First-principles data

With HISS, we obtain for a Si dangling bond (backed by three O) near the interface of SiO2 on the polar faces of 4H-SiC (4.6 Å into the amorphous SiO2 from interface 1, the Si face, (0001), of 4H-SiC against SiO2, total charge 0, reaction: Si-H + H2S → Si-SH + H2) (remark: one path at one site in one model; an end point may not be fully relaxed; not checked against measurements) a forward barrier of 2.25 eV.

Calculations on Si dangling-bond defect of the Si_2O≡Si type near the interface of SiO<sub>2</sub> on Si(001) (1.2 Å into the Si from interface 1, total charge 0, reaction: Si-F + H2O → Si-OH + HF) with HISS (remark: one path at one site in one model; an end point may not be fully relaxed; not checked against measurements) yield a forward barrier of 1.68 eV, a reverse barrier of 1.21 eV and a reaction energy (final less initial state) of 0.47 eV.

With r²SCAN, we obtain for a threefold-coordinated N with a dangling bond (bonded to two Si and one Al) near Si<sub>3</sub>N<sub>4</sub>/Al<sub>0.25</sub>Ga<sub>0.75</sub>N interfaces on polar Al<sub>0.25</sub>Ga<sub>0.75</sub>N faces (1.2 Å into the amorphous Si3N4 from interface 1, the metal face, (0001), of Al0.25Ga0.75N against Si3N4, total charge 0, reaction: N-H → bare N + H on a nearby anion) (remark: one path at one site in one model; not checked against measurements) a forward barrier of 0.70 eV, a reverse barrier of 0.76 eV and a reaction energy (final less initial state) of -0.05 eV.

Calculations on a regular O atom near the interface of SiO2 on Si0.5Ge0.5(001) strained to Si (0.3 Å into the Si0.5Ge0.5 from interface 1, total charge +1, reaction: H in a bond of the channel → H on the interface's O) with HSE06 (remark: one path at one site in one model; more than one step, with one saddle converged; not checked against measurements) yield a forward barrier of 1.66 eV and a reverse barrier of 1.49 eV.